Computed values

Compound  System  Functional  Remark  Result
reaction Ru(Me-amd)2(CO)2(g) + 2 H2O(g) → Ru(s) + 2 CH3NC(CH3)NCH2(g) + 2 CO2(g) + 3 H2(g)  Me-amd: N,N'-dimethylacetamidinate  RPBE//rev-vdW-DF2  this method missed its lab check, putting depositions too far uphill  reaction energy without zero-point or thermal corrections 2.36 eV; thermodynamic driving force as ΔG of reaction at 200 °C, each gas at 1 bar -0.72 eV; thermodynamic driving force as ΔG of reaction at 300 °C, each gas at 1 bar -1.22 eV; thermodynamic driving force as ΔG of reaction at 400 °C, each gas at 1 bar -1.72 eV
GaAs (001) (clean, c(4x4) beta reconstruction)  reaction PH2C(CH3)3(g) → PHC(CH3)3* + H* (dissociative adsorption) at the two atoms of one dimer (bare As and bare As), the dimer is the middle one of its block, 1.28 nm² cell  RPBE//r2SCAN+rVV10  not checked against measurements  precursor-state adsorption energy before reaction (negative = bound) 0.24 eV; ΔE_rxn from the separated reactants to the product, at the most favourable site found 0.56 eV
hydrolysis of the Si-Si bond in Si(SiH3)2(OH)-SiH3 (a cluster model of silicon) in aqueous solution  6 further explicit waters, in pure water, associative path  ωB97M-V/SMD//B3LYP-D4  this method missed its lab check  gas-phase electronic energy component of the Gibbs free energy of activation at 25 °C 69.3 kJ mol⁻¹; continuum solvation contribution to the Gibbs energy of activation at 25 °C -31.1 kJ mol⁻¹; ZPE contribution to ΔG‡ at 25 °C 1.8 kJ mol⁻¹; thermal enthalpy correction to ΔG‡ (excluding ZPE) at 25 °C -5.1 kJ mol⁻¹; -TΔS term in the Gibbs free energy barrier at 25 °C 60.4 kJ mol⁻¹
initially bare InP(110), after adsorbing 1.4 Cl per nm²  reaction 1/2 Cl2(g) → Cl(surface), 1.47 nm² cell  HSE06//r2SCAN+rVV10  r2SCAN+rVV10 missed its lab check on metals  ΔEr averaged over coverage from 0 to this value -1.49 eV